PET-OMat-S (machine-learned potential) predicts that IrCo6Ni5 in Cmmm (+1.5% [001] uniaxial strain) has a V/N of 11.3 A^3/atom.